Simulation summary

LAK on r2SCAN geometries run on amorphous mixed oxide of indium, gallium and zinc in the atomic proportions 2:1:3, O atom (bonded to 1 In, 1 Ga and 2 Zn; 2.93 Å from the defect) at an O vacancy holding two H (charge 0; as two H on metals; the missing O was bonded to 1 In, 1 Ga and 2 Zn; nearest metals Ga at 1.9 Å, Zn at 2.1 Å, Zn at 2.1 Å, In at 2.4 Å and Zn at 3.3 Å) (remark: such values missed their lab check; a learned potential made the glass) finished: ¹⁷O quadrupole coupling constant (C_Q) = 1.88 MHz
rev-vdW-DF2 run on bare (0001)-oriented Ru, band of the symmetric Ru-F stretch of F bonded to three Ru (one mode per cell) at the reacting site before the step F* + H* → HF (earlier: HF dissociates at a bond to H), cell area 1.0 nm² (remark: not checked against measurements) finished: infrared band strength per cell for out-of-plane polarisation = 6.8 km/mol